Simulation summary

- triclinic Li₄P₄O₈N₄H₄·4H₂O [P1̄]: HSE06 hybrid DFT theoretical smallest valence-to-conduction band separation at the same k-point 6.32 eV, theoretical E_g^SOC 6.32 eV
- trigonal N₈O₆P₆Sr₃ [P3̄]: GW (G0W0@r²SCAN) theoretical smallest valence-to-conduction band separation at the same k-point 6.92 eV, quasiparticle weight at the valence band maximum 0.81, quasiparticle residue at the bottom of the conduction band 0.85, theoretical E_g^SOC 6.90 eV, theoretical E_g^dir (with SOC) 6.92 eV
- trigonal BaBr₆CsSc [P3̄1c]: HSE06 hybrid DFT theoretical smallest valence-to-conduction band separation at the same k-point 4.93 eV, theoretical E_g^SOC 4.83 eV
- trigonal Cl₆CoK₂Li [P3̄m1]: HSE06 hybrid DFT theoretical smallest valence-to-conduction band separation at the same k-point 3.52 eV, theoretical E_g^SOC 3.26 eV
- rhombohedral Cs₂F₁₂Mo₃Rb [R3̄m]: HSE06 hybrid DFT theoretical smallest valence-to-conduction band separation at the same k-point 3.42 eV
- cubic K₂O₆TeTh [Fm3̄m]: HSE06 hybrid DFT theoretical smallest valence-to-conduction band separation at the same k-point 5.09 eV, theoretical E_g^SOC 5.07 eV, theoretical E_g^dir (with SOC) 5.10 eV
- triclinic F₆FeNa₂Sn [P1]: HSE06 hybrid DFT theoretical smallest valence-to-conduction band separation at the same k-point 3.57 eV, theoretical E_g^SOC 3.40 eV
- C6H17Cl3GeO2P2 [P-1]: HSE06 hybrid DFT theoretical smallest valence-to-conduction band separation at the same k-point 4.67 eV, theoretical E_g^SOC 4.64 eV